Computed values

| crystal | space group | functional | remark | ΔH$_f$ [eV/atom] |
|---|---|---|---|---|
| Mg3Cd2BeZn2S8 | Cmm2 | PBE | doubtful: it includes the strain energy of another functional's geometry | -1.01 |